First-principles data

When tetragonal (P42/nmc) Hf0.25Zr0.75O2 with Al on 6.25% of the cation sites and compensating vacancies on 1.56% of the O sites (stress-free, one quasi-random Zr23Hf7Al2O63 cell) is calculated with r2SCAN+rVV10 (remark: this method missed its lab check; the cell is held, and may deform if free), the mean static permittivity (at fixed strain) is 50.2, the lowest principal static permittivity (at fixed strain) is 18.8, the middle principal static permittivity (at fixed strain) is 46.6 and the highest principal static permittivity (at fixed strain) is 85.1.

When perovskite BaZrO3 with 2 substitutional Na_Ba and 1 V_O in 8 formula units (putative ground state (lowest found), stress-free, Pmm2, pseudocubic a ≤ b ≤ c, single domain at 0 K, constant-strain (clamped) response) is calculated with r2SCAN+rVV10 with PBEsol's Born charges and ε∞ (remark: this method missed its lab check; the cell is polar, so this may be a frozen ferroelectric's response; its force constants are noisier than usual), the mean static permittivity is 35.7, the static permittivity along a is 32.6, the static permittivity along b is 37.1 and the static permittivity along c is 37.5.

When tetragonal (P42/nmc) Hf0.5Zr0.5O2 with Mg on 3.12% of the cation sites, compensating vacancies on 1.56% of the O sites and uncompensated vacancies on 1.56% of the O sites (stress-free, one quasi-random Zr16Hf15MgO62 cell) is calculated with LDA (remark: the same calculation in r2SCAN+rVV10 missed its lab check; the cell is held, and may deform if free; linear only in small fields; functionals disagree widely), the mean static permittivity (at fixed strain) is 47.0, the lowest principal static permittivity (at fixed strain) is 20.5, the middle principal static permittivity (at fixed strain) is 57.3 and the highest principal static permittivity (at fixed strain) is 63.1.

We ran HSE06 on monoclinic (P21/c) HfO2 with Ba on 3.12% of the cation sites and W on 3.12% of the cation sites (stress-free, one quasi-random Hf30BaWO64 cell) and found that its mean static permittivity (at fixed strain) is 19.1, its lowest principal static permittivity (at fixed strain) is 15.6, its middle principal static permittivity (at fixed strain) is 19.6 and its highest principal static permittivity (at fixed strain) is 22.0.

We ran LDA on the anatase polymorph of TiO2 doped substitutionally with 1 B (for Ti) and interstitially with 1 H per 16 formula units (energetically most favorable arrangement found, stress-free cell (P1), referred to ideal anatase axes with a ≤ b, mechanically clamped single-domain response at 0 K) (remark: the same calculation in r2SCAN+rVV10 missed its lab check) and found that its mean static permittivity is 40.0, its static permittivity along a is 48.9, its static permittivity along b is 46.3 and its static permittivity along c is 24.8.

We ran r2SCAN on polar orthorhombic (Pca21) Hf0.5Zr0.5O2 with Se on 6.25% of the anion sites (stress-free, one quasi-random Hf16Zr16O60Se4 cell) and found that its mean static permittivity (at fixed strain) is 28.2, its static permittivity along the long axis a (at fixed strain) is 24.2, its static permittivity along b (at fixed strain) is 27.2 and its static permittivity along the polar axis c (at fixed strain) is 33.3.

We ran r2SCAN+rVV10 with PBEsol's Born charges and ε∞ on perovskite SrHfO3:K with 2 K on Sr sites and 1 O vacancy in a 8-formula-unit supercell (lowest-energy configuration found, zero stress, space group Pm, pseudocubic axes a ≤ b ≤ c, single-domain response at 0 K and constant strain) (remark: this method missed its lab check) and found that its mean static permittivity is 25.3, its static permittivity along a is 26.2, its static permittivity along b is 24.9 and its static permittivity along c is 24.9.

When tetragonal (P42/nmc) HfO2 with La on 12.5% of the cation sites and compensating vacancies on 3.12% of the O sites (clamped to the polar phase's (001) plane at +2% biaxial strain, in its own lowest orientation, one quasi-random Hf28La4O62 cell) is calculated with r2SCAN (remark: the same calculation in r2SCAN+rVV10 missed its lab check; the tetragonal cell is distorted, and is tetragonal only on average), the mean static permittivity (at fixed strain) is 30.3, the static permittivity normal to the film (at fixed strain, with its fourfold axis in the film's plane) is 36.1, the lowest principal static permittivity (at fixed strain) is 22.7, the middle principal static permittivity (at fixed strain) is 29.1 and the highest principal static permittivity (at fixed strain) is 39.1.

We ran r2SCAN on the tetragonal (P42/nmc) phase of Hf0.5Zr0.5O2 with cation-site Ga on 3.12% of cation sites and anion-site F on 1.56% of anion sites (zero pressure, one Zr16Hf15GaO63F SQS) (remark: the same calculation in r2SCAN+rVV10 missed its lab check; the tetragonal cell is distorted, and is tetragonal only on average; functionals disagree widely) and found that its mean static permittivity (at fixed strain) is 31.6, its lowest principal static permittivity (at fixed strain) is 18.3, its middle principal static permittivity (at fixed strain) is 34.4 and its highest principal static permittivity (at fixed strain) is 42.1.

When cation-anion co-doped m-Hf0.5Zr0.5O2 (P21/c), Sc on 6.25% of cation sites, H on 3.12% of anion sites (zero pressure, one Hf15Zr15Sc2O62H2 SQS) is calculated with HSE06, the mean static permittivity (at fixed strain) is 17.6, the lowest principal static permittivity (at fixed strain) is 15.1, the middle principal static permittivity (at fixed strain) is 18.3 and the highest principal static permittivity (at fixed strain) is 19.5.

When 6.25 cat.% La-doped HfO2 in the m-phase (P21/c) with 1.56% of its O sites vacant for charge balance and the dopants progressively filling adjoining cation layers perpendicular to the b direction of the ferroelectric cell (Hf30La2O63 supercell, cell shape and volume relaxed to zero stress) is calculated with LDA, the mean static permittivity (at fixed strain) is 18.2, the lowest principal static permittivity (at fixed strain) is 15.2, the middle principal static permittivity (at fixed strain) is 19.1 and the highest principal static permittivity (at fixed strain) is 20.4.

We ran PBEsol on (Lu, Ta) co-doped rutile TiO2 with 1 Lu and 1 Ta on Ti sites in 16 formula units (lowest-energy configuration found, relaxed at zero stress, space group Cm, ideal rutile axes a ≤ b, single domain, clamped, 0 K) (remark: the same calculation in r2SCAN+rVV10 missed its lab check; the rutile cell can't hold a distortion that may lower it; functionals disagree on how polar it is; undoped rutile TiO2 comes out much too soft) and found that its mean static permittivity is 248, its static permittivity along a is 261, its static permittivity along b is 261 and its static permittivity along c is 222.

We ran r2SCAN+rVV10 with PBEsol's Born charges and ε∞ on Nb-alloyed KTaO3 perovskite with 2 Nb on the Ta sublattice per 8 formula units (1 SQS, σ = 0, Cm, a_pc ≤ b_pc ≤ c_pc, monodomain, 0 K, clamped lattice) (remark: this method missed its lab check; functionals disagree over twofold along one direction; functionals disagree on how polar it is; the cell is polar, so this may be a frozen ferroelectric's response; the soft mode is very sensitive to the pseudopotentials) and found that its mean static permittivity is 217, its static permittivity along a is 249, its static permittivity along b is 249 and its static permittivity along c is 153.

When polar orthorhombic (Pca21) Hf0.5Zr0.5O2 with La on 6.25% of the cation sites, Y on 6.25% of the cation sites and compensating vacancies on 3.12% of the O sites (stress-free, one quasi-random Hf14Zr14La2Y2O62 cell) is calculated with r2SCAN, the mean static permittivity (at fixed strain) is 25.0, the static permittivity along the long axis a (at fixed strain) is 21.6, the static permittivity along b (at fixed strain) is 25.8 and the static permittivity along the polar axis c (at fixed strain) is 27.5.

We ran PBEsol on Ba-doped monoclinic HfO2 (P21/c) with Ba on 6.25% of cation sites and charge-compensating vacancies on 3.12% of O sites (epitaxially strained to the (001) plane of the polar phase at -2% biaxial strain, in its own lowest-energy orientation, single Hf30Ba2O62 SQS) (remark: not checked against measurements; the monoclinic phase is strongly distorted) and found that its mean static permittivity (at fixed strain) is 20.5, its static permittivity normal to the film (at fixed strain, with its long axis along the film's normal and its twofold axis in the film's plane) is 18.0, its mean optical permittivity is 4.92, its lowest principal static permittivity (at fixed strain) is 16.7, its middle principal static permittivity (at fixed strain) is 18.6 and its highest principal static permittivity (at fixed strain) is 26.1.

We ran LDA on polar orthorhombic (Pca21) Hf0.5Zr0.5O2 with Y on 6.25% of the cation sites and Cl on 3.12% of the anion sites (stress-free, one quasi-random Hf15Zr15Y2O62Cl2 cell) and found that its mean static permittivity (at fixed strain) is 23.0, its static permittivity along the long axis a (at fixed strain) is 20.4, its static permittivity along b (at fixed strain) is 24.8 and its static permittivity along the polar axis c (at fixed strain) is 23.8.